{"compound": "tetragonal Ga4 Rh5 Ti1", "space_group": "#123", "system": "(110) face, 8.3-Å-thick slab", "method": "r2SCAN+SOC", "electron work function [eV]": 4.74}
{"compound": "tetragonal Au3 Ba1 Si1", "space_group": "#107", "system": "(100) face, 9.3-Å-thick slab", "method": "r2SCAN meta-GGA", "electron work function [eV]": 3.52}
{"compound": "tetragonal Al3 Ni2 V1", "space_group": "#123", "system": "(110) face, 5.9-Å-thick slab", "method": "DFT (PBEsol)", "remark": "doubtful", "electron work function [eV]": 4.63}
{"compound": "tetragonal Ca1 Ni1 Sb2", "space_group": "#129", "system": "(100) face, 6.5-Å-thick slab", "method": "HISS", "electron work function [eV]": 3.87}
{"compound": "tetragonal Al5 Ni2 Ru1 Ti2", "space_group": "#123", "system": "(101) face, 8.6-Å-thick slab", "method": "r2SCAN meta-GGA", "electron work function [eV]": 3.92}
{"compound": "Ni3Au2CuSn6", "space_group": "P-31m", "system": "(10-10) surface, 6.1 Å film", "method": "HSE06 hybrid DFT", "electron work function [eV]": 4.31}
{"compound": "tetragonal Al4 Co1 Ru3", "space_group": "#139", "system": "(100) face, 8.3-Å-thick slab", "method": "DFT (PBEsol)", "electron work function [eV]": 4.80}
{"compound": "tetragonal Ge1 Ru5 Ti4", "space_group": "#123", "system": "(110) face, 8.6-Å-thick slab", "method": "HSE06 hybrid DFT", "electron work function [eV]": 4.58}
{"compound": "orthorhombic As2 Ba1 Ir1", "space_group": "#63", "system": "(100) face, 11.5-Å-thick slab", "method": "r2SCAN+D3(BJ)-ATM+SOC", "electron work function [eV]": 3.33}
{"compound": "monoclinic As1 Sn3 Te2", "space_group": "#12", "system": "(001) face, 6.6-Å-thick slab", "method": "DFT-LDA", "remark": "doubtful", "electron work function [eV]": 4.75}
{"compound": "monoclinic Ni7 Pt5", "space_group": "#12", "system": "(001) face, 16.4-Å-thick slab", "method": "HISS", "remark": "doubtful: the cells may be in different spin or electronic states, so their differences needn't come from the stated change", "electron work function [eV]": 4.74}
{"compound": "tetragonal Bi1 Ga2 Sn2", "space_group": "#127", "system": "(100) face, 12.8-Å-thick slab", "method": "MS1", "electron work function [eV]": 4.00}
{"compound": "cubic Cu1 La1 Pd1 Y1", "space_group": "#216", "system": "(110) face, 10.0-Å-thick slab", "method": "HSEsol+SOC", "electron work function [eV]": 2.88}
{"compound": "trigonal Ag1 Al2 Au2 Mg1", "space_group": "#164", "system": "(10-10) face, 11.6-Å-thick slab", "method": "DFT-LDA", "electron work function [eV]": 4.90}
{"compound": "tetragonal Ba5 Ca1", "space_group": "#123", "system": "(110) face, 10.3-Å-thick slab", "method": "DFT (PBEsol)", "electron work function [eV]": 2.49}
{"compound": "tetragonal Cu1 Mg4 O5", "space_group": "#139", "system": "(110) face, 8.4-Å-thick slab", "method": "r2SCAN+D4", "electron work function [eV]": 3.46}